{"formula": "Mn2FeIr2CoGa2", "sg": "P-4m2", "xc": "MACE-MPA-0 (machine-learned potential)", "B0 [GPa]": 187}
{"formula": "YMn2Co2", "sg": "I4/mmm", "case": "+0.5% biaxial strain in the (110) plane", "xc": "PBEsol+DMFT", "largest paramagnetic-state d-shell local moment at long times [μ_B]": 3.284, "largest instantaneous d-shell moment m_inst [μ_B]": 3.506}